1. SnI$_2$ (Pnma): r2SCAN+rVV10 volume 38.6 Å³/atom